Relaxed structures from a DFT study of Bi on Si's site in Si2N2O (Cmc21)

They can include metastable forms and reference structures, such as a clean host or a free molecule. Learned potentials proposed many of the starting structures, and made any amorphous part.

A periodic cell (BiN64O32Si63, charge +1), relaxed in HSE06:
160
Lattice="-4.4433 -8.2584 -9.7141 4.4433 8.2584 -9.7141 13.33 2.7528 0" pbc="T T T"
N 6.4 2.073 -17.757
N 1.933 -0.673 -17.747
N 11.379 2.077 -17.745
O 8.893 1.136 -17.279
O 13.329 3.913 -17.203
Si 1.575 0.837 -16.986
Si 7.325 0.829 -17.008
Si 10.457 0.809 -17.029
Si 11.755 3.591 -17
N 10.835 0.639 -15.36
N 2.499 -2.069 -15.325
N 1.986 0.697 -15.318
N 6.99 0.691 -15.327
N 2.518 3.435 -15.32
N 11.369 3.437 -15.307
N 6.379 3.451 -15.333
O 8.849 4.369 -14.957
O 0.021 -1.106 -14.863
O 4.504 1.583 -14.923
O 8.884 -1.176 -14.822
Si 11.765 1.875 -14.653
Si 10.392 4.718 -14.679
Si 10.453 -0.866 -14.581
Si 1.596 -0.811 -14.583
Si 7.323 -0.822 -14.563
Si 2.959 1.93 -14.602
Si 6.052 1.933 -14.593
Si 7.299 4.701 -14.601
N 11.438 1.872 -12.966
N 10.604 4.963 -12.988
N 2.484 -3.431 -12.901
N 6.38 -3.43 -12.886
N 1.963 -0.676 -12.902
N 6.948 -0.671 -12.892
N 10.798 -0.749 -12.895
N 2.772 2.067 -12.897
N 6.404 2.087 -12.913
N 7.016 4.837 -12.909
N 15.3 7.556 -12.883
O 13.675 4.275 -12.589
O -0.008 -4.364 -12.384
O 4.445 -1.595 -12.382
O 8.903 1.157 -12.366
O 4.517 4.025 -12.363
O 8.823 6.824 -12.302
Si 1.802 0.866 -12.174
Si 6.068 3.605 -12.152
Si -1.571 -4.717 -12.138
Si 1.567 -4.677 -12.142
Si 2.879 -1.938 -12.146
Si 6.018 -1.917 -12.14
Si 10.445 0.735 -12.122
Si 7.317 0.839 -12.145
Si 2.968 3.612 -12.139
Bi 11.866 3.661 -12.121
Si 7.272 6.363 -12.136
Si 10.373 6.451 -12.127
N -1.946 -4.842 -10.463
N 1.946 -4.831 -10.472
N 6.924 -4.825 -10.465
N 2.487 -2.078 -10.479
N 6.39 -2.067 -10.468
N 1.998 0.682 -10.487
N 6.95 0.688 -10.477
N 10.853 0.659 -10.451
N 2.532 3.432 -10.481
N 6.422 3.428 -10.48
N 6.892 6.184 -10.47
N 10.858 6.162 -10.486
N 11.386 8.929 -10.472
N 15.275 8.934 -10.464
N 11.375 3.427 -10.191
O 4.437 -3.893 -9.957
O 8.889 -1.15 -9.96
O 0.002 -1.105 -9.997
O 13.341 7.082 -9.96
O 0.003 -6.669 -9.949
O 4.467 1.608 -9.944
O 8.868 4.401 -9.948
O 4.426 7.121 -9.945
Si -1.569 -6.351 -9.709
Si 1.574 -6.34 -9.713
Si 2.865 -3.585 -9.716
Si 6.008 -3.577 -9.717
Si 10.458 -0.858 -9.695
Si 1.59 -0.821 -9.731
Si 7.317 -0.822 -9.725
Si 2.901 1.934 -9.705
Si 6.038 1.931 -9.715
Si 7.285 4.693 -9.708
Si 5.994 7.437 -9.703
Si 11.777 7.428 -9.71
Si 14.917 7.415 -9.728
Si 16.187 10.187 -9.709
Si 11.773 1.847 -9.609
Si 10.403 4.734 -9.612
N 1.928 -0.674 -8.057
N 6.937 -0.661 -8.06
N 15.287 7.563 -8.057
N -1.949 -6.188 -8.039
N 2.484 -3.426 -8.048
N 6.387 -3.425 -8.042
N 10.828 -0.691 -8.026
N 11.41 2.033 -7.959
N 2.49 2.069 -8.046
N 6.408 2.086 -8.045
N 6.929 4.837 -8.037
N 10.794 4.839 -7.965
N 11.379 7.573 -8.041
O 4.429 -1.589 -7.553
O -0.001 -4.358 -7.546
O 8.891 1.148 -7.529
O 4.444 3.892 -7.531
O 13.314 3.916 -7.528
O 8.876 6.682 -7.526
Si -1.566 -4.683 -7.283
Si 1.569 -4.675 -7.294
Si 2.858 -1.914 -7.299
Si 6.005 -1.897 -7.325
Si 1.558 0.833 -7.291
Si 7.317 0.839 -7.29
Si 2.875 3.573 -7.287
Si 6.016 3.585 -7.283
Si 7.305 6.345 -7.283
Si 10.444 0.802 -7.241
Si 11.752 3.584 -7.25
Si 10.44 6.365 -7.243
N 6.387 -2.041 -5.658
N 2.475 -2.052 -5.627
N 1.935 0.68 -5.621
N 6.952 0.689 -5.617
N 10.806 0.669 -5.575
N 2.504 3.415 -5.615
N 6.385 3.437 -5.612
N 11.372 3.44 -5.586
N 10.813 6.209 -5.58
O 8.885 -1.176 -5.068
O -0.026 -1.15 -5.129
O 4.45 1.589 -5.098
O 8.879 4.36 -5.093
Si 1.539 -0.822 -4.868
Si 7.315 -0.819 -4.865
Si 2.877 1.904 -4.859
Si 6.019 1.926 -4.858
Si 7.308 4.678 -4.858
Si 10.461 -0.85 -4.834
Si 11.741 1.922 -4.844
Si 10.447 4.686 -4.84
N 1.881 -0.689 -3.19
N 6.924 -0.655 -3.191
N 2.505 2.04 -3.184
N 6.4 2.08 -3.186
N 11.388 2.068 -3.171
O 8.899 1.13 -2.675
O 13.316 3.928 -2.654
Si 1.551 0.824 -2.426
Si 7.326 0.845 -2.43
Si 10.471 0.816 -2.424
Si 11.748 3.584 -2.42
N 1.943 0.674 -0.755

A periodic cell (BiN64O32Si63, net moment 1 μB), relaxed in HSE06:
160
Lattice="-4.4433 -8.2584 -9.7141 4.4433 8.2584 -9.7141 13.33 2.7528 0" pbc="T T T"
N 6.417 2.077 -17.755
N 1.928 -0.67 -17.75
N 11.381 2.085 -17.747
O 8.906 1.13 -17.283
O 13.336 3.916 -17.188
Si 1.585 0.839 -16.979
Si 7.34 0.826 -17.008
Si 10.473 0.816 -17.018
Si 11.758 3.595 -16.985
N 10.853 0.65 -15.353
N 2.483 -2.074 -15.324
N 2.038 0.691 -15.326
N 7.022 0.697 -15.324
N 2.532 3.428 -15.317
N 11.363 3.441 -15.31
N 6.399 3.464 -15.335
O 4.548 1.59 -14.997
O 8.861 4.386 -14.979
O 8.897 -1.177 -14.813
O 0.022 -1.079 -14.846
Si 1.598 -0.799 -14.578
Si 7.338 -0.819 -14.559
Si 10.466 -0.847 -14.57
Si 3.016 1.929 -14.61
Si 6.08 1.942 -14.601
Si 11.759 1.903 -14.602
Si 7.322 4.716 -14.607
Si 10.405 4.712 -14.632
N 10.596 4.935 -12.962
N 2.486 -3.436 -12.898
N 6.389 -3.43 -12.889
N 2.01 -0.672 -12.912
N 6.947 -0.666 -12.892
N 10.808 -0.729 -12.888
N 11.418 1.938 -12.946
N 2.969 2.059 -12.889
N 6.407 2.096 -12.914
O 13.894 4.355 -12.9
N 7.045 4.846 -12.912
N 15.317 7.54 -12.88
O -0.005 -4.376 -12.381
O 4.455 -1.612 -12.369
O 8.903 1.148 -12.357
O 4.555 4.107 -12.345
O 8.827 6.848 -12.26
Si 1.878 0.904 -12.24
Si 6.09 3.621 -12.154
Si -1.577 -4.704 -12.139
Si 1.57 -4.684 -12.14
Si 2.885 -1.94 -12.147
Si 6.03 -1.918 -12.138
Si 7.325 0.843 -12.142
Si 10.472 0.786 -12.126
Si 3.024 3.62 -12.143
Bi 12.069 3.746 -12.062
Si 7.283 6.373 -12.132
Si 10.374 6.408 -12.129
N -1.944 -4.847 -10.463
N 1.951 -4.831 -10.47
N 6.907 -4.823 -10.47
N 2.467 -2.068 -10.485
N 6.397 -2.066 -10.468
N 1.981 0.708 -10.527
N 6.947 0.686 -10.474
N 2.554 3.442 -10.489
N 6.419 3.425 -10.477
N 6.852 6.186 -10.478
N 10.863 6.151 -10.473
N 11.397 8.925 -10.465
N 15.274 8.936 -10.466
N 10.855 0.639 -10.445
N 11.22 3.368 -10.171
O 4.431 -3.869 -9.955
O -0.024 -1.064 -9.987
O 13.348 7.076 -9.951
O 0.013 -6.669 -9.943
O 8.887 -1.164 -9.945
O 4.464 1.599 -9.924
O 8.828 4.464 -9.924
O 4.414 7.144 -9.948
Si 1.566 -0.796 -9.757
Si -1.562 -6.351 -9.71
Si 1.586 -6.343 -9.709
Si 2.855 -3.571 -9.718
Si 6.006 -3.57 -9.714
Si 10.46 -0.861 -9.696
Si 7.319 -0.822 -9.719
Si 2.894 1.937 -9.717
Si 6.037 1.928 -9.711
Si 7.254 4.707 -9.702
Si 5.982 7.446 -9.705
Si 11.775 7.412 -9.708
Si 14.925 7.416 -9.729
Si 16.174 10.195 -9.708
Si 11.729 1.864 -9.606
Si 10.381 4.712 -9.61
N 2.477 -3.415 -8.053
N 1.931 -0.657 -8.078
N 6.931 -0.662 -8.055
N 2.47 2.078 -8.058
N 15.299 7.572 -8.059
N -1.942 -6.19 -8.042
N 6.394 -3.424 -8.045
N 10.825 -0.705 -8.019
N 6.415 2.085 -8.04
N 6.903 4.845 -8.03
N 10.773 4.837 -7.951
N 11.38 7.572 -8.036
N 11.423 2.006 -7.93
O 4.431 -1.589 -7.554
O 0.005 -4.363 -7.543
O 8.893 1.135 -7.515
O 4.441 3.872 -7.528
O 13.301 3.919 -7.526
O 8.867 6.689 -7.508
Si -1.561 -4.688 -7.282
Si 1.578 -4.672 -7.293
Si 2.855 -1.901 -7.311
Si 6.006 -1.905 -7.312
Si 1.545 0.839 -7.299
Si 7.318 0.832 -7.282
Si 2.868 3.573 -7.289
Si 6.014 3.58 -7.276
Si 11.734 3.576 -7.256
Si 7.296 6.349 -7.278
Si 10.449 0.787 -7.23
Si 10.435 6.363 -7.239
N 6.393 -2.048 -5.652
N 2.475 -2.041 -5.636
N 1.933 0.688 -5.629
N 6.949 0.682 -5.61
N 10.809 0.656 -5.563
N 2.503 3.421 -5.616
N 6.387 3.43 -5.606
N 11.367 3.437 -5.584
N 10.818 6.216 -5.575
O 8.89 -1.172 -5.065
O -0.024 -1.145 -5.123
O 4.447 1.59 -5.091
O 8.879 4.371 -5.089
Si 1.542 -0.816 -4.872
Si 7.315 -0.832 -4.855
Si 2.872 1.912 -4.861
Si 6.02 1.918 -4.851
Si 7.305 4.68 -4.857
Si 10.466 -0.866 -4.827
Si 11.739 1.919 -4.846
Si 10.45 4.691 -4.842
N 1.892 -0.682 -3.197
N 6.921 -0.669 -3.184
N 2.496 2.05 -3.188
N 6.405 2.072 -3.181
N 11.385 2.063 -3.171
O 8.902 1.11 -2.68
O 13.315 3.919 -2.647
Si 1.555 0.827 -2.428
Si 7.325 0.826 -2.427
Si 10.475 0.802 -2.428
Si 11.745 3.579 -2.421
N 1.949 0.677 -0.758

A periodic cell (BiN64O32Si63, charge -1), relaxed in HSE06:
160
Lattice="-4.4433 -8.2584 -9.7141 4.4433 8.2584 -9.7141 13.33 2.7528 0" pbc="T T T"
N 1.924 -0.679 -17.774
N 6.42 2.074 -17.754
N 11.372 2.098 -17.745
O 8.911 1.127 -17.263
O 13.347 3.91 -17.183
Si 1.599 0.826 -16.993
Si 7.343 0.821 -17.006
Si 10.485 0.836 -16.985
Si 11.765 3.6 -16.97
N 2.116 0.651 -15.379
N 2.467 -2.093 -15.335
N 7.02 0.698 -15.322
N 10.872 0.698 -15.32
N 2.514 3.418 -15.325
N 6.402 3.468 -15.338
N 11.367 3.46 -15.306
O 4.554 1.614 -14.979
O 8.857 4.392 -15.009
O 0.036 -1.098 -14.865
O 8.919 -1.153 -14.809
Si 1.603 -0.792 -14.573
Si 7.355 -0.813 -14.558
Si 10.49 -0.805 -14.561
Si 3.006 1.921 -14.614
Si 6.088 1.948 -14.597
Si 7.328 4.725 -14.62
Si 10.399 4.712 -14.61
Si 11.797 1.961 -14.529
O 13.925 3.958 -13.229
N 10.548 4.944 -12.959
N 2.525 -3.476 -12.896
N 6.414 -3.432 -12.897
N 2.133 -0.735 -12.945
N 6.981 -0.662 -12.887
N 10.849 -0.676 -12.888
N 2.945 2.063 -12.892
N 6.428 2.098 -12.914
N 11.49 2.051 -12.871
N 7.038 4.857 -12.926
N 15.307 7.532 -12.88
O 0.01 -4.381 -12.381
O 8.937 1.169 -12.354
O 4.55 4.101 -12.364
O 4.503 -1.652 -12.332
Si 1.869 0.84 -12.333
Si 6.088 3.623 -12.165
O 8.798 6.886 -12.222
Si -1.571 -4.677 -12.146
Si 1.581 -4.698 -12.141
Si 2.934 -1.982 -12.146
Si 6.077 -1.924 -12.134
Si 7.365 0.854 -12.14
Si 10.533 0.868 -12.123
Si 3.018 3.609 -12.149
Si 7.263 6.381 -12.139
Si 10.337 6.396 -12.127
Bi 12.184 3.97 -11.936
N 1.955 0.713 -10.586
N -1.937 -4.849 -10.474
N 1.961 -4.842 -10.47
N 6.886 -4.825 -10.477
N 2.453 -2.075 -10.493
N 6.429 -2.071 -10.465
N 6.958 0.688 -10.475
N 6.394 3.422 -10.483
N 2.551 3.453 -10.49
N 10.841 6.137 -10.464
N 6.782 6.18 -10.504
N 11.397 8.913 -10.462
N 15.258 8.938 -10.465
N 10.874 0.622 -10.443
N 11.048 3.305 -10.173
O -0.051 -1.012 -9.988
O 4.389 7.168 -9.955
O 0.018 -6.673 -9.947
O 4.429 -3.849 -9.947
O 8.896 -1.168 -9.94
O 4.45 1.583 -9.928
O 8.77 4.545 -9.918
O 13.342 7.067 -9.938
Si 1.541 -0.785 -9.79
Si 2.872 1.928 -9.75
Si -1.559 -6.351 -9.723
Si 1.59 -6.351 -9.709
Si 2.848 -3.568 -9.717
Si 6.009 -3.564 -9.709
Si 10.47 -0.859 -9.705
Si 7.333 -0.819 -9.715
Si 6.025 1.921 -9.718
Si 7.201 4.72 -9.708
Si 11.76 7.391 -9.707
Si 14.917 7.421 -9.72
Si 5.96 7.453 -9.719
Si 16.15 10.202 -9.704
Si 11.683 1.892 -9.613
Si 10.335 4.672 -9.603
N -1.943 -6.193 -8.06
N 2.465 -3.413 -8.055
N 6.93 -0.662 -8.055
N 1.929 -0.647 -8.105
N 2.446 2.085 -8.085
N 6.402 -3.421 -8.045
N 10.818 -0.715 -8.02
N 6.41 2.079 -8.045
N 6.869 4.847 -8.035
N 11.375 7.568 -8.032
N 15.3 7.591 -8.05
N 11.447 1.983 -7.908
N 10.748 4.828 -7.941
O 4.427 -1.592 -7.573
O 0 -4.374 -7.54
O 8.894 1.131 -7.508
O 4.432 3.85 -7.533
O 13.286 3.926 -7.536
O 8.858 6.687 -7.496
Si -1.57 -4.697 -7.288
Si 1.574 -4.675 -7.293
Si 2.848 -1.892 -7.329
Si 6.004 -1.907 -7.311
Si 1.53 0.844 -7.32
Si 7.317 0.831 -7.282
Si 2.855 3.574 -7.299
Si 6.005 3.573 -7.277
Si 11.72 3.565 -7.265
Si 7.282 6.344 -7.279
Si 10.455 0.779 -7.231
Si 10.427 6.357 -7.236
N 2.472 -2.03 -5.652
N 6.379 -2.044 -5.654
N 10.802 0.647 -5.559
N 1.923 0.7 -5.646
N 6.942 0.677 -5.61
N 2.499 3.438 -5.624
N 6.39 3.419 -5.609
N 11.369 3.432 -5.584
N 10.833 6.22 -5.572
O 8.876 -1.176 -5.052
O -0.027 -1.148 -5.127
O 4.436 1.594 -5.094
O 8.889 4.376 -5.098
Si 1.538 -0.806 -4.888
Si 7.298 -0.84 -4.85
Si 2.86 1.928 -4.873
Si 6.013 1.911 -4.852
Si 11.734 1.913 -4.852
Si 7.309 4.675 -4.866
Si 10.456 -0.875 -4.828
Si 10.46 4.692 -4.847
N 1.89 -0.666 -3.217
N 6.904 -0.679 -3.178
N 2.482 2.075 -3.2
N 6.394 2.054 -3.179
N 11.382 2.054 -3.173
O 8.893 1.101 -2.683
O 13.313 3.914 -2.641
Si 1.557 0.84 -2.44
Si 7.316 0.81 -2.426
Si 10.467 0.795 -2.43
Si 11.745 3.569 -2.423
N 1.951 0.679 -0.773

A periodic cell (BiN64O32Si63, charge +1), relaxed in DD-r2SCAN (31.1% exact exchange):
160
Lattice="-4.4162 -8.2106 -9.6588 4.4162 8.2106 -9.6588 13.2486 2.7369 0" pbc="T T T"
N 6.357 2.057 -17.652
N 1.917 -0.673 -17.642
N 11.315 2.061 -17.64
O 8.839 1.128 -17.183
O 13.247 3.89 -17.105
Si 1.565 0.831 -16.887
Si 7.282 0.822 -16.909
Si 10.393 0.802 -16.93
Si 11.684 3.569 -16.901
N 10.763 0.634 -15.268
N 2.489 -2.057 -15.235
N 1.97 0.693 -15.227
N 6.954 0.687 -15.237
N 2.509 3.414 -15.23
N 6.336 3.431 -15.243
N 11.304 3.416 -15.216
O 8.796 4.34 -14.873
O 0.021 -1.105 -14.783
O 4.478 1.57 -14.841
O 8.83 -1.175 -14.74
Si 11.695 1.861 -14.569
Si 10.328 4.688 -14.594
Si 10.388 -0.865 -14.496
Si 1.586 -0.81 -14.499
Si 7.28 -0.82 -14.478
Si 2.944 1.916 -14.516
Si 6.015 1.919 -14.508
Si 7.256 4.671 -14.517
N 11.375 1.86 -12.889
N 10.541 4.93 -12.911
N 2.474 -3.415 -12.825
N 6.336 -3.414 -12.809
N 1.945 -0.675 -12.826
N 6.911 -0.671 -12.816
N 10.727 -0.749 -12.818
N 2.76 2.051 -12.821
N 6.361 2.071 -12.837
N 6.98 4.805 -12.832
N 15.202 7.507 -12.806
O 13.584 4.239 -12.513
O -0.008 -4.339 -12.315
O 4.417 -1.585 -12.313
O 8.85 1.152 -12.298
O 4.491 4.002 -12.294
O 8.769 6.785 -12.234
Si -1.561 -4.692 -12.068
Si 1.557 -4.652 -12.072
Si 2.862 -1.927 -12.075
Si 5.981 -1.907 -12.069
Si 10.382 0.729 -12.053
Si 7.274 0.833 -12.075
Si 1.789 0.861 -12.104
Si 2.952 3.589 -12.069
Si 6.031 3.582 -12.081
Si 7.229 6.325 -12.066
Si 10.309 6.413 -12.056
Bi 11.79 3.637 -12.05
N -1.929 -4.814 -10.401
N 1.929 -4.803 -10.409
N 6.887 -4.798 -10.401
N 2.477 -2.065 -10.416
N 6.347 -2.054 -10.405
N 1.979 0.679 -10.425
N 6.914 0.684 -10.415
N 10.783 0.656 -10.389
N 2.523 3.411 -10.418
N 6.378 3.408 -10.417
N 6.855 6.148 -10.407
N 10.787 6.126 -10.422
N 11.322 8.877 -10.409
N 15.177 8.882 -10.401
N 11.313 3.409 -10.133
O 0.004 -6.635 -9.893
O 4.41 -3.873 -9.902
O 0.002 -1.103 -9.94
O 8.836 -1.147 -9.906
O 4.44 1.593 -9.888
O 8.815 4.37 -9.894
O 13.26 7.036 -9.905
O 4.399 7.075 -9.89
Si -1.558 -6.317 -9.652
Si 1.564 -6.306 -9.656
Si 2.848 -3.566 -9.659
Si 5.971 -3.559 -9.66
Si 1.579 -0.818 -9.675
Si 7.274 -0.819 -9.669
Si 6.001 1.916 -9.658
Si 7.242 4.663 -9.652
Si 11.706 7.382 -9.653
Si 14.826 7.369 -9.671
Si 16.089 10.125 -9.652
Si 10.394 -0.855 -9.638
Si 11.702 1.835 -9.552
Si 2.884 1.919 -9.648
Si 10.339 4.703 -9.555
Si 5.957 7.391 -9.646
N -1.932 -6.156 -7.99
N 2.475 -3.41 -7.999
N 6.343 -3.41 -7.993
N 1.912 -0.673 -8.008
N 6.9 -0.661 -8.011
N 10.758 -0.691 -7.977
N 2.48 2.053 -7.998
N 6.365 2.07 -7.996
N 6.893 4.804 -7.988
N 11.315 7.525 -7.991
N 15.189 7.515 -8.008
N 11.345 2.017 -7.91
N 10.723 4.806 -7.916
O -0.001 -4.334 -7.505
O 4.402 -1.58 -7.511
O 8.838 1.141 -7.489
O 4.418 3.869 -7.491
O 13.233 3.893 -7.486
O 8.822 6.643 -7.486
Si 1.56 -4.649 -7.251
Si 2.841 -1.904 -7.256
Si 5.968 -1.887 -7.281
Si -1.555 -4.658 -7.24
Si 1.548 0.827 -7.248
Si 7.274 0.832 -7.247
Si 10.381 0.796 -7.198
Si 2.859 3.55 -7.244
Si 5.979 3.563 -7.24
Si 11.68 3.562 -7.206
Si 7.262 6.307 -7.24
Si 10.376 6.326 -7.2
N 2.466 -2.04 -5.592
N 6.342 -2.029 -5.622
N 1.919 0.676 -5.585
N 6.916 0.685 -5.582
N 2.495 3.394 -5.58
N 6.341 3.417 -5.577
N 10.735 0.664 -5.539
N 11.308 3.419 -5.55
N 10.741 6.173 -5.545
O -0.026 -1.148 -5.102
O 4.424 1.574 -5.071
O 8.825 4.33 -5.065
O 8.832 -1.175 -5.04
Si 1.529 -0.821 -4.839
Si 7.272 -0.817 -4.836
Si 10.397 -0.849 -4.804
Si 2.861 1.889 -4.83
Si 5.982 1.912 -4.829
Si 11.67 1.908 -4.815
Si 7.265 4.648 -4.829
Si 10.382 4.656 -4.81
N 1.864 -0.69 -3.169
N 6.886 -0.656 -3.17
N 2.495 2.023 -3.163
N 6.356 2.064 -3.165
N 11.324 2.051 -3.149
O 8.846 1.123 -2.662
O 13.235 3.906 -2.64
Si 1.541 0.817 -2.41
Si 7.282 0.838 -2.415
Si 10.407 0.809 -2.408
Si 11.678 3.562 -2.405
N 1.926 0.67 -0.748

A periodic cell (BiN64O32Si63, net moment 1 μB), relaxed in DD-r2SCAN (31.1% exact exchange):
160
Lattice="-4.4162 -8.2106 -9.6588 4.4162 8.2106 -9.6588 13.2486 2.7369 0" pbc="T T T"
N 6.374 2.059 -17.652
N 1.912 -0.673 -17.649
N 11.318 2.069 -17.644
O 8.854 1.122 -17.186
O 13.258 3.893 -17.091
Si 1.577 0.831 -16.884
Si 7.298 0.818 -16.911
Si 10.411 0.811 -16.918
Si 11.689 3.572 -16.888
N 10.783 0.65 -15.26
N 2.475 -2.066 -15.237
N 2.03 0.681 -15.241
N 6.986 0.692 -15.234
N 2.522 3.405 -15.229
N 6.359 3.443 -15.246
N 11.301 3.421 -15.222
O 4.524 1.578 -14.912
O 8.81 4.357 -14.89
O 0.026 -1.08 -14.767
O 8.846 -1.175 -14.731
Si 1.591 -0.801 -14.498
Si 7.296 -0.818 -14.476
Si 10.405 -0.843 -14.487
Si 3 1.913 -14.528
Si 6.046 1.928 -14.518
Si 11.693 1.893 -14.514
Si 7.281 4.686 -14.524
Si 10.345 4.679 -14.545
N 11.365 1.936 -12.862
O 13.8 4.286 -12.874
N 10.541 4.898 -12.883
N 2.48 -3.425 -12.824
N 6.347 -3.415 -12.814
N 2 -0.678 -12.841
N 6.915 -0.667 -12.816
N 10.744 -0.723 -12.814
N 2.947 2.042 -12.816
N 6.366 2.079 -12.84
N 7.006 4.814 -12.838
N 15.217 7.489 -12.805
O -0.002 -4.352 -12.314
O 4.431 -1.604 -12.3
O 8.854 1.144 -12.29
O 4.526 4.08 -12.283
Si 1.862 0.891 -12.182
O 8.775 6.801 -12.195
Si -1.565 -4.677 -12.07
Si 1.561 -4.661 -12.072
Si 2.872 -1.933 -12.079
Si 5.996 -1.909 -12.069
Si 7.286 0.837 -12.073
Si 10.414 0.786 -12.057
Si 3.006 3.595 -12.075
Si 6.051 3.597 -12.087
Si 7.238 6.333 -12.064
Si 10.312 6.366 -12.058
Bi 12.006 3.731 -11.978
N 1.955 0.707 -10.475
N -1.925 -4.82 -10.403
N 1.936 -4.805 -10.409
N 6.869 -4.796 -10.408
N 2.455 -2.056 -10.426
N 6.355 -2.055 -10.406
N 10.785 0.632 -10.384
N 6.912 0.681 -10.413
N 2.544 3.422 -10.428
N 6.369 3.404 -10.416
N 6.811 6.149 -10.419
N 10.79 6.113 -10.409
N 11.334 8.871 -10.404
N 15.174 8.883 -10.405
N 11.138 3.34 -10.113
O 0.015 -6.637 -9.89
O 4.403 -3.849 -9.902
O 8.834 -1.164 -9.892
O -0.028 -1.06 -9.93
O 4.433 1.578 -9.872
O 8.767 4.436 -9.871
O 13.267 7.027 -9.896
O 4.385 7.099 -9.897
Si -1.549 -6.318 -9.656
Si 1.577 -6.31 -9.654
Si 2.838 -3.553 -9.664
Si 5.969 -3.552 -9.658
Si 1.552 -0.793 -9.705
Si 7.276 -0.821 -9.663
Si 2.874 1.921 -9.665
Si 5.996 1.911 -9.657
Si 5.944 7.4 -9.651
Si 11.705 7.364 -9.651
Si 14.833 7.37 -9.673
Si 16.075 10.133 -9.653
Si 10.395 -0.861 -9.641
Si 7.204 4.676 -9.648
Si 10.31 4.68 -9.553
Si 11.654 1.848 -9.549
N -1.923 -6.16 -7.996
N 2.467 -3.399 -8.006
N 6.351 -3.409 -7.997
N 1.915 -0.657 -8.034
N 6.894 -0.665 -8.007
N 10.753 -0.707 -7.972
N 2.457 2.062 -8.014
N 6.37 2.066 -7.994
N 6.863 4.811 -7.984
N 11.317 7.522 -7.987
N 15.201 7.525 -8.01
N 11.357 1.989 -7.881
N 10.699 4.802 -7.903
O 0.006 -4.34 -7.503
O 4.404 -1.582 -7.515
O 8.839 1.127 -7.474
O 4.414 3.846 -7.49
O 13.217 3.894 -7.489
O 8.814 6.648 -7.47
Si 1.569 -4.647 -7.251
Si 2.839 -1.891 -7.271
Si 5.969 -1.897 -7.268
Si 1.533 0.833 -7.26
Si -1.55 -4.665 -7.241
Si 7.274 0.824 -7.241
Si 10.384 0.779 -7.188
Si 2.851 3.55 -7.248
Si 5.976 3.555 -7.235
Si 11.662 3.551 -7.214
Si 7.252 6.308 -7.238
Si 10.371 6.324 -7.197
N 2.466 -2.029 -5.604
N 6.348 -2.038 -5.616
N 1.915 0.684 -5.597
N 6.912 0.676 -5.576
N 2.494 3.401 -5.583
N 6.344 3.407 -5.573
N 10.739 0.65 -5.529
N 11.304 3.415 -5.549
N 10.749 6.179 -5.541
O -0.023 -1.145 -5.097
O 4.419 1.575 -5.066
O 8.827 4.339 -5.065
O 8.835 -1.171 -5.041
Si 10.402 -0.866 -4.8
Si 1.533 -0.814 -4.846
Si 7.271 -0.832 -4.827
Si 2.855 1.898 -4.835
Si 5.982 1.902 -4.824
Si 11.669 1.903 -4.818
Si 7.263 4.647 -4.83
Si 10.387 4.659 -4.814
N 1.878 -0.681 -3.179
N 6.885 -0.673 -3.163
N 2.485 2.036 -3.17
N 11.322 2.044 -3.15
N 6.36 2.053 -3.161
O 8.847 1.101 -2.669
O 13.234 3.894 -2.635
Si 1.545 0.821 -2.415
Si 7.282 0.817 -2.413
Si 10.41 0.794 -2.414
Si 11.675 3.555 -2.407
N 1.933 0.672 -0.754
